* ZrCuAl in P-6m2, neutral B interstitial, 36-atom cell: r²SCAN D(E) averaged from about 0.4 eV below to about 0.4 eV above E_F 0.505 states/eV per atom
* Cl6MgMn2 in C2/m, neutral missing chlorine atom (V_Cl) (next to 2 Mg and 1 Mn), 36-atom cell: HSE06 (remark: not the ground state) maximum atom-resolved spin moment 4.608 μ_B
* KNbO9Rb2Ta2 in P3m1: HSE06 mixing enthalpy with respect to P3m1 Rb2KNb3O9 and P3m1 Rb2KTa3O9 3.434 meV atom⁻¹
* AgAsK2 in Cmcm, manganese at the silver position (Mn_Ag), 12.5% Mn: PBEsol net magnetic moment of the simulation cell (spin only) 3.999 μ_B, maximum atom-resolved spin moment 3.685 μ_B
* (11-20) F6MgSn surface in R-3, 8.0 Å film: PET-MAD-S 1.6+D3(BJ) (machine-learned potential) surface energy γ 0.95 J/m2
* NiSb7Te6 in P1, middle pair: r²SCAN (remark: doubtful: it includes the strain energy of another functional's geometry) pairwise interaction energy ΔE_int (positive = repulsive) -0.571 eV
* Br4F2OsRb2 in C2/m, vanadium at the osmium position, 1 in 4: r²SCAN cell length a 11.96 angstrom, b lattice parameter 7.526 angstrom, unit-cell edge length c 7.417 angstrom, average distance from the impurity site to the 2 nearest atoms 1.776 angstrom, relative change in mean atomic volume -0.175 %
* AlNbO4 in P2/c, Mg substituting for Al, 1 in 8: HSE06 theoretical energy of the lowest unoccupied state relative to the highest occupied state 0.000 eV
* ordered Ga0.875Al0.125Sb in R3m: PBEsol+D3(BJ) theoretical energy of the lowest unoccupied state relative to the highest occupied state 0.107 eV
* Y2IrNi in Amm2, (010) surface, 7.7 Å film: HSE06 D(E) averaged from about 0.2 eV below to about 0.2 eV above E_F 0.421 states/eV per atom
* IrPt2RhSc2Zn2 in P-4m2: PET-OMat-S (machine-learned potential) mixing enthalpy with respect to F-43m ScRhPtZn and F-43m ScIrPtZn 0.007 meV atom⁻¹
* TaNbWAl9 in Fmm2, Cd substituting for Al (next to 8 Al, 2 Nb, 1 Ta and 1 W), 1 in 27: r²SCAN+SOC D(E) averaged from about 0.4 eV below to about 0.4 eV above E_F 0.247 states/eV per atom
* Ge2MoRu in P21: optB88-vdW ΔH_f -0.10 eV atom⁻¹
* NiC4N2H8O4 in C2/m, free-standing 2D crystal, 2 layers: rVV10 net magnetization 0.11 μ_B/atom
* CaGeHg in P4/nmm: r²SCAN cell length a 4.514 angstrom, ρ 7.143 g/cm3, ⟨d_NN⟩ 2.945 angstrom, avg. distance from Hg to its 12 NNs 3.096 angstrom
* SiTe in P-3m1: MS-PBEl (remark: doubtful: it includes the strain energy of another functional's geometry) ΔH_f 0.11 eV atom⁻¹
* Ga2In4Se3Te3 in Cm: PET-OMat-S+D3(BJ) (machine-learned potential) volume 30.4 Å³ per atom
* Ir2Co in C2/m, (100) surface, 4.7 Å film: PBEsol D(E) averaged from about 0.2 eV below to about 0.2 eV above E_F 1.563 states/eV per atom, near-E_F spin polarization -16.12 %, maximum atom-resolved spin moment 1.145 μ_B
* (11-20) Ag2Al4CuIr surface in P3m1, 8.4 Å film: LDA (remark: doubtful: the cells may differ in a second way, such as a distortion that only some of them made, so their differences needn't come from the stated change) electron work function 4.50 eV
* Mo2NbPt in Ama2: PBEsol (remark: without LO-TO splitting) highest optical phonon frequency at Γ 295 1/cm
* NiO2 in R-3m, sheet, 1 layer: HSE06+D3 average electron effective mass 0.85 m0
* Bi8Ca4Ni3 in P-4m2, neutral missing bismuth atom (V_Bi) (site 1 of 4), 30-atom cell, from the pure elements: BEEF-vdW (remark: doubtful: it includes the strain energy of another functional's geometry) formation enthalpy 0.55 eV
* (110) InPtZn surface in F-43m, 10.9 Å film: PBEsol electron work function 4.40 eV
* AsBiSb2Sc4 in P2/m, neutral arsenic-on-bismuth antisite (As_Bi), 32-atom cell, from the pure elements: MACE-MPA-0 (machine-learned potential) formation enthalpy -1.39 eV
* (001) BNi surface in Cmcm, 10.4 Å film: SevenNet-l3i5 (machine-learned potential) surface energy γ 1.96 J/m2
* Cs2F6RuTl in Fm-3m: r²SCAN (remark: doubtful: the run may have ended in a false, metastable or unconverged electronic or spin state) D(E) averaged from about 0.2 eV below to about 0.2 eV above E_F 0.830 states/eV per atom, near-E_F spin polarization -100 %
* MgMoN2 in P63/mmc, Te substituting for Mg, 1 in 8: PBEsol+DMFT largest screened d-shell local moment in the paramagnetic phase 0.092 μ_B, maximum instantaneous local moment of a d shell 1.678 μ_B
* (110) Ag7Au4Sb surface in C2/m, 11.2 Å film: HSE06 D(E) averaged from about 0.2 eV below to about 0.2 eV above E_F 0.213 states/eV per atom
* AuCuSn2 in P-1, platinum at the gold position (Pt_Au) (site 1 of 2), 1 in 6: r²SCAN D(E) averaged from about 0.4 eV below to about 0.4 eV above E_F 0.324 states/eV per atom
* hexagonal Pt3Zr, yttrium at the zirconium position (Y_Zr) (site 2 of 2), 1 in 8: PBEsol D(E) averaged from about 0.4 eV below to about 0.4 eV above E_F 0.339 states/eV per atom
* AgCu2 in Fd-3m, neutral missing silver atom (V_Ag), 24-atom cell, Ag-rich: PET-OMat-S (machine-learned potential) formation enthalpy 1.23 eV
* AsBiCa2 in P4/mmm, neutral missing bismuth atom (V_Bi), 32-atom cell, from the pure elements: PBEsol formation enthalpy 1.26 eV